Simulation summary

HSE06 on r²SCAN geometries gives an O atom (neighbours Ga at 1.81 Å (which has 4 O), Ga at 1.88 Å (4 O), In at 2.18 Å (4 O); 3.3 Å from the defect) at an O vacancy with one H 2.4 Å away (charge 0; as H on metal; the missing O was bonded to 2 In and 1 Zn; the metals nearest to the vacant site are In at 1.9 Å, In at 2.3 Å, Zn at 2.4 Å, In at 3.2 Å and Zn at 3.3 Å) in low-density a-InGaZnO4 model with ρ = 5.53 g·cm⁻³ (remark: not checked against measurements; a learned potential made the glass; this form is never the stable one in HSE06) a ¹⁷O isotropic hyperfine coupling constant of -59.7 MHz, a ¹⁷O HFC tensor principal value of least magnitude of -53.0 MHz, a ¹⁷O hyperfine tensor eigenvalue of second-largest magnitude of -53.2 MHz and a largest-magnitude ¹⁷O A-tensor principal component of -72.9 MHz.
LAK on r²SCAN geometries gives an O atom (neighbours Ga at 1.80 Å (which has 4 O), Ga at 1.85 Å (4 O), Zn at 1.97 Å (4 O); 2.37 Å from the defect) at an O vacancy (charge +1; the missing O was bonded to 2 Ga and 1 Zn; nearest metals Ga at 1.7 Å, Zn at 2.3 Å, Ga at 3.1 Å, Ga at 3.3 Å and Ga at 3.4 Å) in amorphous gallium zinc oxide with an atomic Ga:Zn ratio of 2:1 (remark: not checked against measurements; a learned potential made the glass; it may ionize in a larger cell; this form is never the stable one in HSE06) a ¹⁷O isotropic hyperfine coupling constant of -99.0 MHz, a ¹⁷O HFC tensor principal value of least magnitude of -88.0 MHz, a ¹⁷O hyperfine tensor eigenvalue of second-largest magnitude of -88.0 MHz and a largest-magnitude ¹⁷O A-tensor principal component of -121 MHz.